Calculated properties

tetragonal BaMn2As2 (barium manganese arsenide) in I4/mmm by PBE+D3 (remark: in its own antiferromagnetic order) => net moment 0.0 μB per atom
CdI2-type ferrous iodide by DFT-r2SCAN (remark: in its own antiferromagnetic order) => net moment 0.0 μB per atom
La3Si2 in P4/mbm by BLYP => net moment 0.0 μB per atom
hcp holmium by optB86b-vdW (remark: 4f moments left out) => net moment 0.0 μB per atom [measured: saturation moment per atom 10.34 μB (hcp, 0 K)]